Calculations on Li2FeSnO4 (No. 15) with r²SCAN+U yield a mean electron mass of 0.46 m_e. Calculations on Ca2ZnN2 (C2/m) with DFT-r2SCAN yield a mean electron mass of 0.31 m_e. Calculations on KMgCoH6 (No. 149) with DFT-r2SCAN yield a mean electron mass of 1.50 m_e. Calculations on Bi3GaO6 (P21/c) with DFT-r2SCAN yield a mean electron mass of 0.91 m_e. With DFT-r2SCAN, we obtain for Sr2ScVO6 (No. 225) a mean electron mass of 1.00 m_e. With r²SCAN+rVV10, we obtain for BaYAlS4 (No. 11) a mean electron mass of 0.67 m_e. With r²SCAN+rVV10, we obtain for Ca3P2 (No. 12) a mean electron mass of 1.60 m_e. Calculations on GaAlO3 (No. 33) with DFT-r2SCAN yield a mean electron mass of 0.34 m_e.